First-principles data

According to r2SCAN+rVV10, melt-quenched amorphous Si0.62Ca0.38O1.138N0.321 (remark: a learned potential made the glass) has a 300 K min. thermal conductivity (Cahill-Pohl) of 1.1 W/mK, a high-temperature k_min from the Cahill model of 1.3 W/mK, a longitudinal wave velocity of 6.37 km/s and a transverse acoustic velocity of 3.57 km/s.
According to r2SCAN+rVV10, melt-quenched amorphous 70.1ZrO2·14.9Al2O3·14.9Sc2O3 (remark: a learned potential made the glass) has a 300 K min. thermal conductivity (Cahill-Pohl) of 1.2 W/mK, a high-temperature k_min from the Cahill model of 1.4 W/mK, a longitudinal wave velocity of 6.38 km/s and a transverse acoustic velocity of 3.44 km/s.
According to r2SCAN+rVV10, melt-quenched amorphous As14Te86 (remark: a learned potential made the glass; its conductivities tend to be high) has a 300 K min. thermal conductivity (Cahill-Pohl) of 0.22 W/mK, a high-temperature k_min from the Cahill model of 0.23 W/mK, a longitudinal wave velocity of 2.11 km/s and a transverse acoustic velocity of 1.15 km/s.
At the r2SCAN+rVV10 level, melt-quenched amorphous 50HfO2·36.4ZrO2·9.1Al2O3·4.5Ta2O5 (remark: a learned potential made the glass) shows a 300 K min. thermal conductivity (Cahill-Pohl) of 1.0 W/mK, a high-temperature k_min from the Cahill model of 1.1 W/mK, a longitudinal wave velocity of 5.33 km/s and a transverse acoustic velocity of 2.79 km/s.
At the r2SCAN+rVV10 level, melt-quenched amorphous Sn33.33O66.67 (remark: a learned potential made the glass) shows a 300 K min. thermal conductivity (Cahill-Pohl) of 0.95 W/mK, a high-temperature k_min from the Cahill model of 1.1 W/mK, a longitudinal wave velocity of 5.11 km/s and a transverse acoustic velocity of 2.70 km/s.
According to r2SCAN+rVV10, melt-quenched amorphous 67.9HfO2·21.2La2O3·10.9SiO2 (remark: a learned potential made the glass) has a 300 K min. thermal conductivity (Cahill-Pohl) of 0.80 W/mK, a high-temperature k_min from the Cahill model of 0.87 W/mK, a longitudinal wave velocity of 4.50 km/s and a transverse acoustic velocity of 2.26 km/s.
According to r2SCAN+rVV10, melt-quenched amorphous 57SiO2·24CaO·19BaO (remark: a learned potential made the glass) has a 300 K min. thermal conductivity (Cahill-Pohl) of 0.87 W/mK, a high-temperature k_min from the Cahill model of 0.96 W/mK, a longitudinal wave velocity of 4.99 km/s and a transverse acoustic velocity of 2.71 km/s.
At the r2SCAN+rVV10 level, melt-quenched amorphous 57.5HfO2·19.8Y2O3·22.8SiO2 (remark: a learned potential made the glass) shows a 300 K min. thermal conductivity (Cahill-Pohl) of 0.93 W/mK, a high-temperature k_min from the Cahill model of 1.0 W/mK, a longitudinal wave velocity of 5.04 km/s and a transverse acoustic velocity of 2.64 km/s.